ωB97M-V//ωB97X-D3(BJ) predicts that the gas-phase dissociation TeCl(OiPr)⁺ → TeCl + OiPr⁺ (rearranged) (remark: not checked against measurements; the ion is at best metastable) has a dissociation energy D_0 of -0.33 eV.
ωB97M-V//ωB97X-D3(BJ) gives the gas-phase dissociation InMe(CF3)⁻ → In(CF3)⁻ + CH3 (remark: not checked against measurements) a dissociation energy D_0 of 2.30 eV.
ωB97M-V//ωB97X-D3(BJ) predicts that the gas-phase dissociation BH2Ph⁻ → BHPh⁻ + H (remark: not checked against measurements) has a dissociation energy D_0 of 4.36 eV.
ωB97M-V//ωB97X-D3(BJ) predicts that the gas-phase dissociation BMeBr⁻ → BBr + CH3⁻ (remark: not checked against measurements) has a dissociation energy D_0 of 3.62 eV.
ωB97M-V//ωB97X-D3(BJ) gives the dissociation of Co(CO)3(NO)⁺ into Co(CO)3 and NO⁺ in the gas phase (remark: not checked against measurements; spin-contaminated) a dissociation energy D_0 of 3.36 eV.
ωB97M-V//ωB97X-D3(BJ) predicts that the gas-phase dissociation SiCl2(NHMe2)⁺ → SiCl2⁺ + HNMe2 (remark: not checked against measurements) has a dissociation energy D_0 of 3.23 eV.
ωB97M-V//ωB97X-D3(BJ) gives the OH⁻ + GeCl2 fragmentation channel of gas-phase GeCl2(OH)⁻ (remark: not checked against measurements) a dissociation energy D_0 of 4.00 eV.
ωB97M-V//ωB97X-D3(BJ) gives loss of Br⁻ from gaseous MoBr(CO)⁻ to give Mo(CO) (remark: not checked against measurements) a dissociation energy D_0 of 2.39 eV.
ωB97M-V//ωB97X-D3(BJ) gives the SbO + O⁺ dissociation channel of isolated SbO2⁺ (remark: not checked against measurements; a ground state's spin is unsure) a dissociation energy D_0 of 6.77 eV.
ωB97M-V//ωB97X-D3(BJ) gives the dissociation of (SiCl3)2O⁺ into SiCl3O and SiCl3⁺ in the gas phase (parent molecule: hexachlorodisiloxane) (remark: not checked against measurements) a dissociation energy D_0 of 2.82 eV.
ωB97M-V//ωB97X-D3(BJ) gives the gas-phase dissociation Ru(EtCp)Me(CO)⁺ → Ru(EtCp)Me + CO⁺ (remark: not checked against measurements) a dissociation energy D_0 of 8.93 eV.
ωB97M-V//ωB97X-D3(BJ) gives the gas-phase dissociation Ta(NEt)H3⁺ → Ta(NEt)H2⁺ + H (remark: not checked against measurements) a dissociation energy D_0 of 1.24 eV.